PbAuO2 (P-1) by r2SCAN shifted to the HSE06 gap => index of refraction at 589 nm along a principal axis tilted 41° from a 2.59, RI at 589 nm (vibration direction 30° from b) 2.92, index of refraction at 589 nm for light polarized 31° from the c-axis 3.08
Mn6N (C2/m) by r²SCAN => ΔHf -0.2 eV atom⁻¹
NaYb2F7 (Cmm2) by r²SCAN => valence-band separation Ev1 − Ev2 within the VBM spin channel 0.01 eV
La3Co2Ga2 (Immm) by r²SCAN => unscreened plasma frequency 1.80 eV, root-mean-square Fermi velocity 1.90 ×10⁵ m/s, λ × ρ0 32.9 ×10⁻¹⁶ Ω m², smallest intraband plasma frequency 1.55 eV, plasma frequency along the direction where it is highest 2.14 eV, product of resistivity and electron mean free path along the most favourable axis 24.4 ×10⁻¹⁶ Ω m²
La5Co2Ag (I4/mcm) by r²SCAN => magnetic moment per atom 0.0 μB per atom
BaAu3As3 (Pm-3n) by r2SCAN+rVV10 => 4p orbital population per As atom (occupied states) 3.9, band center ε_4p − EF of occupied As states -3.50 eV
C10H10N2NiS8 (P2_1/c) by HSE => computed lowest direct bandgap 0.62 eV, computed energy gap including spin-orbit interaction 0.28 eV
Bi3Se3S (P2_1/m) by r2SCAN+rVV10 => D(EF) 0.37 per eV per atom
Ti5TaIr2 (P-4m2) by r²SCAN => ρλ along the worst axis 21.3 ×10⁻¹⁶ Ω m²
C4H10N2O10Zn (C2/c) by r2SCAN+rVV10 => effective mass of electrons at an angle of 11° to the crystallographic c axis 10 m_0, conduction-band effective mass 11° off the bc-plane normal 17 m_0, electron effective mass along b 26 m_0
ordered CuBr0.5Cl1.5 (C2/m) by r2SCAN+rVV10 => minimum Cu–Cl interatomic distance 2.27 Å, minimum Cu–Br interatomic distance 2.40 Å
CaLa4Y3S8 (R-3m) by r²SCAN => average imaginary part of the interband relative permittivity (800–2500 nm) 7.8
C49 HfSi2 (Cmcm) by r²SCAN => D(EF) 0.21 per eV per atom
CuAuAl (I4mm) by r²SCAN => average volume per atom 14 Å^3/atom
Na3Fe2Se4 (Pnma) by r²SCAN => hole effective mass along the b axis 2.4 m_0, hole eff. mass (a direction) 10 m_0, hole effective mass along [001] 22 m_0
Cs2HgBr (Cmcm) by r2SCAN+rVV10 => unscreened plasma frequency 2.23 eV, root-mean-square Fermi velocity 4.37 ×10⁵ m/s, λ × ρ0 49.2 ×10⁻¹⁶ Ω m², smallest intraband plasma frequency 0.42 eV, plasma frequency along the direction where it is highest 3.19 eV, product of resistivity and electron mean free path along the most favourable axis 26.7 ×10⁻¹⁶ Ω m²
Sc4AlGe7 (I-4m2) by r²SCAN => unscreened plasma frequency 4.12 eV, root-mean-square Fermi velocity 5.39 ×10⁵ m/s, λ × ρ0 17.1 ×10⁻¹⁶ Ω m², smallest intraband plasma frequency 2.05 eV, plasma frequency along the direction where it is highest 4.83 eV, product of resistivity and electron mean free path along the most favourable axis 12.7 ×10⁻¹⁶ Ω m²
YZnGa2Al (I-4m2) by r²SCAN => shear elastic modulus 38.8 GPa, Young modulus 101 GPa, Poisson coefficient 0.30, density ρ 5.80 g/cc, bulk modulus B 85.6 GPa, universal anisotropy index A^U 0.23
ScAgIn (P-62m) by r²SCAN => reflectance dip wavelength 480 nm, reflectance at the dip 44 %
Cr4O7 (P-1) by r2SCAN+U => ⟨q_Bader⟩(Cr) 1.98 e, ⟨q_Bader⟩(O) -1.13 e
Tl2Sr3I8 (C2/m) by r2SCAN+rVV10 shifted to the HSE06 gap => zero-frequency electronic refractive index 1.94, high-frequency dielectric constant 3.75, real refractive index (589 nm) 2.01, zero-frequency electronic birefringence Δn(0) 0.041, birefringence (λ = 589 nm) 0.050, Abbe value 18
La2Ir3Ge (R-3m) by r²SCAN => real permittivity ε′ at 633 nm 1.3, imaginary dielectric function ε2(633 nm) 21
Nb3Cr2Ru (P4/mmm), Ru-99 Mossbauer data by r²SCAN => ruthenium isomer shift referenced to metallic ruthenium 0.05 mm/s, quadrupolar coupling constant at the Ru nucleus -0.18 mm/s, electric field gradient Vzz at Ru -2.29 ×10²¹ V/m², ηQ(Ru) 0.00
V5W2Cr2 (P-1) by r²SCAN => mean atoms-in-molecules (AIM) basin volume for V 11.9 Å3, mean atoms-in-molecules (AIM) basin volume for W 18.3 Å3, mean atoms-in-molecules (AIM) basin volume for Cr 13.6 Å3